Computed values

| crystal | theory | remark | static dielectric constant | electronic dielectric constant |
|---|---|---|---|---|
| AlN, amorphous phase | r²SCAN on r²SCAN+rVV10 cells | a learned potential made the glass | 9.71 | 4.26 |
| MgSiO3, amorphous phase | r²SCAN on r²SCAN+rVV10 cells | a learned potential made the glass | 7.14 | 2.53 |
| silicon-rich hydrogenated amorphous silicon nitride (SiN:H) with 13% H | r²SCAN on r²SCAN+rVV10 cells | the glass is a bond-switching model | 7.06 | 4.07 |
| InGaZnO4, amorphous phase | r²SCAN on r²SCAN+rVV10 cells | a learned potential made the glass | 12.60 | 3.97 |
| borosilicate glass with four B to 15 Si | r²SCAN on r²SCAN+rVV10 cells | the glass is a bond-switching model | 3.62 | 2.11 |
| SiO2, amorphous phase | r²SCAN on r²SCAN+rVV10 cells | a learned potential made the glass | 3.82 | 2.14 |
| borophosphosilicate glass with three B and two P to 14 Si | r²SCAN on r²SCAN+rVV10 cells | the glass is a bond-switching model | 3.95 | 2.19 |